Calculated properties

gas-phase dissociative electron attachment e⁻ + Si(NsBu2) → Si⁻ + NsBu2
functional: B2GP-PLYP-D3(BJ)//ωB97X-D3(BJ)
remark: not checked against measurements
thermochemical threshold at 0 K: 2.55 eV

the second intermediate in the aqueous cleavage of the Si-Ge bond of SiH2(OH)-GeH3 (a cluster model of SiGe) by OH⁻, 3 further explicit waters, etchant at 1 mol/L, associative path; at this point: with the bond broken and a new group on the center
functional: B3LYP-D4/C-PCM
Si–Ge distance to the leaving group: 4.485 Å

Mo(110) with half a monolayer of O adsorbed at three-fold hollows in a (2×1) pattern, C atom (bonded to H, C and N; one of 2 alike) of intact adsorbed imidazole, coverage 0.89 per nm²
functional: r2SCAN on r2SCAN+rVV10 geometries
remark: at best metastable, as a reacted form is lower
Bader charge on C in the ground state: 0.43 e
Bader charge on C in the core-hole state, including the charge of the hole: -0.82 e
adsorbate's uptake of Bader electrons in response to core ionisation (overstates the charge transfer): 0.63
spread of the C 1s initial-state shifts across like atoms (highest minus lowest): 0.32 eV

gaseous BMe2(OEt), name: ethoxydimethylborane
functional: ωB97X-D3(BJ)
center–ligand internuclear distance R(B–C): 1.585 Å
B–O interatomic distance: 1.366 Å
C–B–C valence angle: 122 deg
smallest C–B–O bond angle: 117 deg
maximum C–B–O valence angle: 121 deg

gaseous MoCl4(OEt), name: tetrachloro(ethoxo)molybdenum
functional: B2GP-PLYP-D3(BJ)//ωB97X-D3(BJ)
remark: not checked against measurements; the ion is at best metastable
adiabatic ionization energy (AIE): 8.15 eV

amorphous oxide with a metal composition of In:Ga:Zn = 3:1:2, Zn atom (neighbours O at 1.95, 1.96, 1.98 and 2.14 Å; H at 1.73 Å; nearest metal Ga at 2.88 Å; 1.73 Å from the defect) at interstitial H (charge 0; as H on metal; nearest metals Zn at 1.7 Å, In at 2.6 Å, In at 2.7 Å, Zn at 3.0 Å and Ga at 3.0 Å)
functional: r²SCAN
remark: a learned potential made the glass; the structure isn't a minimum in HSE06; the isotropic part lacks core polarization; this form is never the stable one in HSE06
contact hyperfine coupling to the Zn-67 nucleus: -46.0 MHz
⁶⁷Zn hyperfine principal value (smallest in magnitude): -21.4 MHz
principal ⁶⁷Zn hyperfine coupling constant of intermediate magnitude: -53.5 MHz
principal ⁶⁷Zn hyperfine coupling constant of largest magnitude: -63.1 MHz

unsupported orthorhombic TiO₂(001) film (α-PbO₂ type, Pbcn, 6 cation layers), indexed on a 4.5 × 5.5 × 4.9 Å cell, bare
functional: HSE06 on r2SCAN+rVV10 geometries
remark: not checked against measurements; these methods wrongly put other TiO2 phases below rutile
relative energy with respect to the bulk rutile phase (P42/mnm): 295.6 meV per cation
excess energy of the underlying bulk polymorph over bulk rutile (P42/mnm): -6.7 meV per cation

SiH₃CH₃ adsorbed on the (010) surface of ScSi with mixed Sc/Si termination (lattice parameters c < a < b)
functional: detailed balance with unit sticking on rev-vdW-DF2
remark: this method missed its lab check on binding energies
log10 of the rate constant for desorption in s⁻¹ at 200 °C: 4.4
log10 of the rate constant for desorption in s⁻¹ at 300 °C: 6.4
log10 of the rate constant for desorption in s⁻¹ at 400 °C: 7.7

gaseous CClBr2I, name: dibromochloroiodomethane
functional: PBE0-D3(BJ)//ωB97X-D3(BJ)
remark: not checked against measurements; the ion is at best metastable
adiabatic ionization potential with rearrangement of the cation: 9.35 eV

Si(100)-(2×1) with Br-saturated dimers (1 Br on each dimer Si), one impact of a neutral 35 eV Ar atom, incident along the normal, aimed at a point 0.1 Å from the highest Si atom, on a line that passes 0.77 Å from Br 2.1 Å above the top and 0.10 Å from Si at the top, slab at 0 K, depths below the host's highest atom, negative above it
functional: r2SCAN molecular dynamics
remark: one trajectory, not a mean
projectile KE after 1 fs: 35.02 eV
projectile KE after 6 fs: 34.97 eV
projectile KE after 11 fs: 34.28 eV
projectile KE after 16.2 fs: 29.75 eV
projectile KE after 22.2 fs: 13.74 eV
projectile KE after 23.8 fs: 10.49 eV

clean TiN(100), reaction Ru(tmm)(CO)3 → Ru(tmm)(CO)2* + CO* (Ru(tmm)(CO)3 = tricarbonyl(trimethylenemethane)ruthenium) at a full inhibitor layer of pyrrole (bound by pyrrole → C4H4N* + ½ H2; 3.9 per nm²), 1.78 nm² cell, gas at 10 Pa
functional: transition-state theory on r2SCAN+rVV10
remark: not checked against measurements; from a constrained structure, not a true saddle; the inhibitors move aside, over an unknown barrier; with estimated vibrations
activation energy for reaction out of the adsorbed state from the Arrhenius equation at 250 °C: 2.02 eV
log₁₀ of the Arrhenius prefactor for the surface reaction starting from the adsorbed state, in s⁻¹, at 250 °C: 13.1
log10 k_fwd (k_fwd in s⁻¹, adsorbed reactant) at 250 °C: -6.4
log10 of the backward rate constant (s⁻¹) at 250 °C: 7.3
log10 of the site-normalized forward reaction rate in s⁻¹ at 250 °C, treating the reaction as irreversible: -11.4

gas-phase dissociative ionization e⁻ + GaF3(SMe2) → GaF2(SMe2) + F⁺ + 2 e⁻
functional: r2SCAN-D4//ωB97X-D3(BJ)
remark: not checked against measurements
thermochemical threshold at 0 K: 22.95 eV

polar orthorhombic (Pca21) HfO2 with Ca on 3.12% of the cation sites and compensating vacancies on 1.56% of the O sites, (001) film at 0% biaxial strain, one quasi-random Hf31CaO63 cell
functional: r2SCAN+rVV10
average effective coordination number of Ca: 5.9
mean bond length around Ca: 2.293 Å
average effective coordination number of Hf: 6.7
mean bond length around Hf: 2.128 Å
average effective coordination number of O: 3.4
mean bond length around O: 2.130 Å

one added water molecule (whole or as two hydroxyls) in amorphous In-Ga oxide (In:Ga = 2:1), at a site beside a void where it rests at charge 0 as two hydroxyls, with O bonded to Ga at 1.86 Å, In at 2.16 Å, and O bonded to Ga at 1.87 Å, In at 2.17 Å
functional: HISS
remark: a learned potential made the glass; not checked against measurements, and a related check on crystals missed; one site in one model
total energy of the two-hydroxyl configuration minus that of the molecular configuration: -0.98 eV

the gas-phase protolysis NbCl5 + HCOOH → Nb(HCOO)Cl4 + HCl
functional: ωB97X-D3(BJ)
d(Nb-Cl) for the reacting bond of reactant 1: 2.30 Å
BO_Mayer(Nb–Cl) of the reacting bond in reactant 1: 1.13
q(Nb) (Hirshfeld, reactant 1): 0.74 e
H–O interatomic distance for the bond undergoing reaction in the second reactant: 0.97 Å
second-reactant Mayer bond order for the H–O bond that undergoes reaction: 0.95

one Sb atom replacing one Si atom 0.4 Å under the Si-terminated (101̄2) face of NbSi₂
functional: BEEF-vdW on rescaled rev-vdW-DF2 geometries
remark: the same calculation in rev-vdW-DF2 missed its lab check on pure metals
E_form(Sb_Si) with respect to SbH₃(g) − 3/2 H₂(g) and solid Si: -2.04 eV
solute segregation energy (zero at the corresponding site 4.1 Å deep, negative where this site is more stable): -2.16 eV

amorphous InGaZnO4 of low density (5.24 g/cm³), O atom (bonded to 3 In and 1 Ga at 2.08 to 2.17 Å), defect-free, quenched sample 7
functional: LAK on r2SCAN geometries
remark: such values missed their lab check; a learned potential made the glass
¹⁷O quadrupole coupling constant (C_Q): -2.47 MHz

hexagonal CdSe, Sb_Cd defect
functional: HSE
remark: a charge may not be stable
ZPL energy for electron capture by the +2 charge state: 1.33 eV
reorganization energy for electron capture by the q = +2 defect: 0.40 eV
average phonon energy for electron capture in charge state +2: 23 meV
S (Huang–Rhys, lower bound) for e⁻ capture at q = +2: 17.7
classical NMP barrier (e⁻ capture, initial charge state +2): 0.53 eV
peak emission energy E_em for electron capture at charge +2 (if radiative): 0.93 eV

first transition state in the aqueous cleavage of the Ge-N bond of Ge(OH)3-NH2 (a cluster model of the oxidised surface of a nitride of Ge) by H2O2 (keeping its O-O bond), 3 further explicit waters, etchant at 1 mol/L, associative path; at this point: Ge-O forms and 2 H transfers
functional: B3LYP-D4/C-PCM
Ge–N distance to the leaving group: 2.016 Å
magnitude of the imaginary wavenumber: 1019 1/cm
incipient Ge–O bond length: 2.080 Å
forming bond–leaving group bond angle: 176 deg

slab model of the monoclinic HfO₂ (001) surface (P21/c, free-standing, 6 cation layers), with 2 NH3 taken up on each face per 26 Å² cell
functional: r2SCAN+rVV10
remark: not checked against measurements
average bond length d_avg between surface NH₂ and its 2 coordinating cations: 2.27 Å
⟨q_Bader⟩ of μ_2-NH₂ at the surface: -0.62 e
average M–NH₃ bond length for surface NH₃ coordinated to 1 cation: 2.43 Å
mean net Bader charge of NH₃ attached to 1 cation at the surface: 0.04 e
mean bond distance from surface O to its 2 nearest-neighbor cations: 2.04 Å
mean net Bader charge of surface O coordinated to 2 metal atoms: -1.29 e

tausonite (O₃SrTi), Hᵢ defect
functional: HSE
minimum H–O interatomic distance in charge state +1: 0.96 Å

zinc-blende GaAs (F-43m), Cu on Ga's site, charge -2, atom: As with 1 Cu at 2.36 Å and 3 Ga at 2.42 Å, 2.4 Å from the defect
functional: r2SCAN ΔSCF
remark: such values missed their lab check; one k-point can split like atoms by about 0.3 eV
As 3d core-electron binding energy shift (ΔCEBE) relative to the pristine lattice: -0.91 eV
initial-state contribution to the As 3d core-level shift relative to the perfect crystal: -0.92 eV
screening contribution to the As 3d binding-energy shift with respect to the pristine crystal: 0.01 eV

amorphous Ga-Zn oxide (Ga:Zn = 2:1), O atom (bonded to 2 Ga and 1 Zn; 3.87 Å from the defect) at an O vacancy holding one H (charge -1; as H on metal; the missing O was bonded to 3 Ga; nearest metals Ga at 1.4 Å, Ga at 1.6 Å, Ga at 2.2 Å, Ga at 3.4 Å and Zn at 3.4 Å)
functional: r²SCAN
remark: such values missed their lab check; a learned potential made the glass; metals trap two of the electrons, and in HSE06 such forms are almost never as stable as charge +1
¹⁷O quadrupole coupling constant (C_Q): 5.13 MHz
EFG asymmetry parameter η: 0.42

Ge(100)-(2×1) with 0.5 ML OH and 0.5 ML H (one of each on every dimer, OH all on one side of the row), band of the symmetric C-H stretch of CH3 bonded to C (3 modes per cell) at the reacting site after the step O-H* + Hf(NEtMe)4 → O-Hf(NEtMe)3* + HNEtMe, 1.3 nm² cell
functional: GGA-PBEsol
remark: not checked against measurements; the product may have lower forms; rough, from few k-points
integrated IR absorption intensity per cell, summed over both in-plane polarisations: 50 km/mol